First-principles data

At the PET-OMAD-S (machine-learned potential) level, CuRh3 in P4/mmm, #123 shows a second-order elastic constant C44 of 153.5 GPa, a Poisson's ratio (Hill) of 0.282, a polycrystalline longitudinal sound velocity of 5.958 km s⁻¹, a transverse acoustic velocity vT in polycrystalline form of 3.283 km s⁻¹ and an elastic Debye temperature θD of 462.9 K.

At the HSE06 level, Sc2CrN3 in I4/mmm (remark: not the ground state) shows a second-order elastic constant C44 of 175.8 GPa, a maximum local spin moment of 2.658 Bohr magnetons, a Poisson's ratio (Hill) of 0.187, a polycrystalline longitudinal sound velocity of 9.844 km s⁻¹, a transverse acoustic velocity vT in polycrystalline form of 6.109 km s⁻¹ and an elastic Debye temperature θD of 914.4 K.

According to MACE-MPA-0 (machine-learned potential), Al3CuNi4 in P4/mmm, #123 has a second-order elastic constant C44 of 115.3 GPa and a Poisson's ratio (Hill) of 0.339.

At the PET-MAD-S 1.6 (machine-learned potential) level, Zn2SbBr in I-42d, #122 shows a second-order elastic constant C44 of 17.91 GPa and a Poisson's ratio (Hill) of 0.297.

At the PBEsol level, ZnFr4As2 in R-3m, #166 shows a second-order elastic constant C44 of 4.39 GPa, a highest phonon frequency at q = 0 for the cell used in the calculation of 317.3 cm-1, a Poisson's ratio (Hill) of 0.299, a polycrystalline longitudinal sound velocity of 1.930 km s⁻¹, a transverse acoustic velocity vT in polycrystalline form of 1.034 km s⁻¹ and an elastic Debye temperature θD of 96.34 K.

At the PET-OMAD-S (machine-learned potential) level, Sc2Pd3Sn2 in R3m shows a second-order elastic constant C44 of 36.26 GPa, a Poisson's ratio (Hill) of 0.359, a polycrystalline longitudinal sound velocity of 4.385 km s⁻¹, a transverse acoustic velocity vT in polycrystalline form of 2.054 km s⁻¹ and an elastic Debye temperature θD of 259.3 K.

According to PET-OMat-S (machine-learned potential), MoWV2Ta2 in P4mm, #99 has a second-order elastic constant C44 of 27.73 GPa, a Poisson's ratio (Hill) of 0.405, a polycrystalline longitudinal sound velocity of 4.498 km s⁻¹, a transverse acoustic velocity vT in polycrystalline form of 1.800 km s⁻¹ and an elastic Debye temperature θD of 241.7 K.

According to GFN1-xTB (tight binding), Al2GaIn2P5 in R3m, #160 has a second-order elastic constant C44 of 27.52 GPa, a Poisson's ratio (Hill) of 0.304, a HV (empirical estimate) of 4.754 GPa, a polycrystalline longitudinal sound velocity of 5.576 km s⁻¹, a transverse acoustic velocity vT in polycrystalline form of 2.959 km s⁻¹ and an elastic Debye temperature θD of 343.9 K.

At the PBEsol level, NiMoGe2 in P4mm, #99 shows a second-order elastic constant C44 of -10.19 GPa, an orientationally averaged unscreened plasma frequency of 4.707 eV, a free-carrier plasma energy in the ab plane of 5.493 eV, a bare c-axis plasma frequency ωp,c of 2.475 eV, a mean ρ0 × λ over crystal directions of 10.24 10⁻¹⁶ Ω m² and a ρλ perpendicular to the c-axis of 7.701 10⁻¹⁶ Ω m².

At the MACE-MPA-0 (machine-learned potential) level, GaCoSr in P4/nmm, #129 shows a second-order elastic constant C44 of 17.14 GPa, a Poisson's ratio (Hill) of 0.174, a polycrystalline longitudinal sound velocity of 2.892 km s⁻¹, a transverse acoustic velocity vT in polycrystalline form of 1.816 km s⁻¹ and an elastic Debye temperature θD of 206.8 K.

At the PET-OMAD-S (machine-learned potential) level, GaZnMg2Sr in I4mm, #107 shows a second-order elastic constant C44 of 27.31 GPa and a Poisson's ratio (Hill) of 0.315.

At the MACE-MPA-0 (machine-learned potential) level, HgNaSbSe4 in I-4, #82 (remark: doubtful: it relaxed to a cell whose proportions differ from the given one's by over 8%) shows a second-order elastic constant C44 of 4.66 GPa, a Poisson's ratio (Hill) of 0.352, a polycrystalline longitudinal sound velocity of 1.908 km s⁻¹, a transverse acoustic velocity vT in polycrystalline form of 0.913 km s⁻¹ and an elastic Debye temperature θD of 94.13 K.